{"compound": "PuSb (001) surface", "space_group": "Fm-3m, no. 225", "system": "9.2 Å thick film", "method": "PBEsol", "D(E) averaged from about 0.2 eV below to about 0.2 eV above EF [states/eV per atom]": 5.227, "spin polarization near the Fermi level [%]": 97.21, "largest local magnetic moment (spin contribution) [Bohr magnetons]": 4.905}
{"compound": "Pd4CaP2 (001) surface", "space_group": "P4_2/mnm, no. 136", "system": "9.2 Å thick film", "method": "r2SCAN", "D(E) averaged from about 0.2 eV below to about 0.2 eV above EF [states/eV per atom]": 0.555}
{"compound": "ordered Sr0.5Ca1.5Zn", "space_group": "P4/mmm, no. 123", "method": "HSE06", "D(E) averaged from about 0.2 eV below to about 0.2 eV above EF [states/eV per atom]": 0.661}
{"compound": "Co4Ni", "space_group": "Immm", "system": "(010) surface, 3.5 Å film", "method": "PBEsol", "D(E) averaged from about 0.2 eV below to about 0.2 eV above EF [states/eV per atom]": 1.342, "spin polarization near the Fermi level [%]": -74.94, "largest local magnetic moment (spin contribution) [Bohr magnetons]": 1.821}
{"compound": "AuGa2", "space_group": "Fm-3m", "system": "(111) surface, 3.5 Å film", "method": "r²SCAN+rVV10", "D(E) averaged from about 0.2 eV below to about 0.2 eV above EF [states/eV per atom]": 0.355}
{"compound": "Bi2AgPt", "space_group": "P-3m1, no. 164", "method": "r²SCAN+SOC", "D(E) averaged from about 0.2 eV below to about 0.2 eV above EF [states/eV per atom]": 0.399, "⟨vF⟩ [10⁵ m/s]": 6.109}
{"compound": "Zn5Zr4Ca (101) surface", "space_group": "P4/mmm, no. 123", "system": "6.6 Å thick film", "method": "AM05", "D(E) averaged from about 0.2 eV below to about 0.2 eV above EF [states/eV per atom]": 1.205}
{"compound": "Al3PdMg3Ge2 (10-10) surface", "space_group": "P-62m, no. 189", "system": "11.7 Å thick film", "method": "WC", "D(E) averaged from about 0.2 eV below to about 0.2 eV above EF [states/eV per atom]": 0.304}
{"compound": "CaBaSb (100) surface", "space_group": "P4/nmm, no. 129", "system": "4.9 Å thick film", "method": "LDA", "D(E) averaged from about 0.2 eV below to about 0.2 eV above EF [states/eV per atom]": 1.622}
{"compound": "Cu7Ag3 (110) surface", "space_group": "P4/mmm, no. 123", "system": "8.0 Å thick film", "method": "HSE06", "D(E) averaged from about 0.2 eV below to about 0.2 eV above EF [states/eV per atom]": 0.241}
{"compound": "MoRh3Zn2", "space_group": "P4/mmm", "system": "(110) surface, 8.0 Å film", "method": "r²SCAN+rVV10", "D(E) averaged from about 0.2 eV below to about 0.2 eV above EF [states/eV per atom]": 0.565}
{"compound": "Sn2Pd3Mg2 (11-20) surface", "space_group": "R3m, no. 160", "system": "9.0 Å thick film", "method": "HSE06", "D(E) averaged from about 0.2 eV below to about 0.2 eV above EF [states/eV per atom]": 0.344}
{"compound": "HfSbS4", "space_group": "C2/m, no. 12", "system": "atomically thin sheet, layer count 1", "method": "r²SCAN+rVV10", "D(E) averaged from about 0.2 eV below to about 0.2 eV above EF [states/eV per atom]": 0.309}
{"compound": "Cu2Y3 (100) surface", "space_group": "Cmmm, no. 65", "system": "6.6 Å thick film", "method": "r2SCAN", "D(E) averaged from about 0.2 eV below to about 0.2 eV above EF [states/eV per atom]": 1.341}
{"compound": "Ba2LaAg6", "system": "(10-10) film, about 7 Å thick ({11-20} on the underlying hexagonal axes), with Hg for the outermost Ag", "method": "WC", "remark": "doubtful", "D(E) averaged from about 0.2 eV below to about 0.2 eV above EF [states/eV per atom]": 0.904}
{"compound": "SnCu2Au2 (100) surface", "space_group": "P4/mbm, no. 127", "system": "10.4 Å thick film", "method": "LDA", "D(E) averaged from about 0.2 eV below to about 0.2 eV above EF [states/eV per atom]": 0.305}
{"compound": "FeCN2", "space_group": "P63/mmc", "system": "(11-20) surface, 4.6 Å film", "method": "PBEsol", "remark": "not the ground state", "D(E) averaged from about 0.2 eV below to about 0.2 eV above EF [states/eV per atom]": 0.449, "spin polarization near the Fermi level [%]": -27.11, "largest local magnetic moment (spin contribution) [Bohr magnetons]": 3.018}
{"compound": "SnCuBa (100) surface", "space_group": "P4/nmm, no. 129", "system": "4.7 Å thick film", "method": "r2SCAN", "remark": "doubtful", "D(E) averaged from about 0.2 eV below to about 0.2 eV above EF [states/eV per atom]": 0.468}
{"compound": "Hf2RuRh", "space_group": "Fm-3m", "method": "PBEsol", "D(E) averaged from about 0.2 eV below to about 0.2 eV above EF [states/eV per atom]": 0.741, "⟨vF⟩ [10⁵ m/s]": 4.104}
{"compound": "Pt3GeBi5", "space_group": "P31m", "system": "(10-10) surface, 5.7 Å film", "method": "r2SCAN", "remark": "doubtful", "D(E) averaged from about 0.2 eV below to about 0.2 eV above EF [states/eV per atom]": 0.614}
{"compound": "GaPd2Mn (100) surface", "space_group": "I4/mmm, no. 139", "system": "4.0 Å thick film", "method": "PBEsol", "D(E) averaged from about 0.2 eV below to about 0.2 eV above EF [states/eV per atom]": 0.462, "spin polarization near the Fermi level [%]": 1.22, "largest local magnetic moment (spin contribution) [Bohr magnetons]": 4.155}
{"compound": "Sn2AgSb (11-20) surface", "space_group": "R-3m, no. 166", "system": "4.2 Å thick film", "method": "r2SCAN", "D(E) averaged from about 0.2 eV below to about 0.2 eV above EF [states/eV per atom]": 0.442}
{"compound": "Cu3Sr", "system": "(11-20) thin film, about 10 Å thick, with silver in place of the outermost copper", "method": "r2SCAN", "remark": "doubtful", "D(E) averaged from about 0.2 eV below to about 0.2 eV above EF [states/eV per atom]": 0.418}
{"compound": "ScHfAu4", "space_group": "P4/mmm", "method": "PBEsol", "D(E) averaged from about 0.2 eV below to about 0.2 eV above EF [states/eV per atom]": 0.279, "isotropic shear modulus μ (Hill approximation) [GPa]": 62.22, "polycrystalline Young's modulus (Hill) [GPa]": 165.1, "elastic tensor component C11 [GPa]": 194.3, "elastic tensor component C12 [GPa]": 153.8, "elastic tensor component C13 [GPa]": 109.9}
{"compound": "AuMgBa (101) surface", "space_group": "P4/nmm, no. 129", "system": "4.0 Å thick film", "method": "WC", "remark": "doubtful", "D(E) averaged from about 0.2 eV below to about 0.2 eV above EF [states/eV per atom]": 0.653}
{"compound": "Al2MoTi (010) surface", "space_group": "Imm2, no. 44", "system": "12.6 Å thick film", "method": "OFR2", "D(E) averaged from about 0.2 eV below to about 0.2 eV above EF [states/eV per atom]": 0.692}
{"compound": "CeSb (001) surface", "space_group": "Fm-3m, no. 225", "system": "15.7 Å thick film", "method": "PBEsol", "remark": "doubtful", "D(E) averaged from about 0.2 eV below to about 0.2 eV above EF [states/eV per atom]": 4.665, "spin polarization near the Fermi level [%]": 52.72, "largest local magnetic moment (spin contribution) [Bohr magnetons]": 0.781}
{"compound": "IrLaMgGe2 (100) surface", "space_group": "I-4m2, no. 119", "system": "10.4 Å thick film", "method": "r²SCAN+SOC", "D(E) averaged from about 0.2 eV below to about 0.2 eV above EF [states/eV per atom]": 0.523}
{"compound": "GaCoMnNb", "system": "(110) thin film, about 10 Å thick, with rhodium in place of the outermost cobalt", "method": "optB86b-vdW", "D(E) averaged from about 0.2 eV below to about 0.2 eV above EF [states/eV per atom]": 0.695, "spin polarization near the Fermi level [%]": -31.26, "largest local magnetic moment (spin contribution) [Bohr magnetons]": 2.192}
{"compound": "Ti2VGe6", "space_group": "C222", "system": "(001) surface, 20.0 Å film", "method": "r2SCAN", "D(E) averaged from about 0.2 eV below to about 0.2 eV above EF [states/eV per atom]": 0.516}
{"compound": "CoMnTe2", "space_group": "P-4m2, no. 115", "system": "atomically thin sheet, 3-layer", "method": "HSE06", "D(E) averaged from about 0.2 eV below to about 0.2 eV above EF [states/eV per atom]": 0.197, "spin polarization near the Fermi level [%]": 78.77, "largest local magnetic moment (spin contribution) [Bohr magnetons]": 4.140}
{"compound": "AlZnY2 (110) surface", "space_group": "Fm-3m, no. 225", "system": "12.6 Å thick film", "method": "r2SCAN", "D(E) averaged from about 0.2 eV below to about 0.2 eV above EF [states/eV per atom]": 0.899}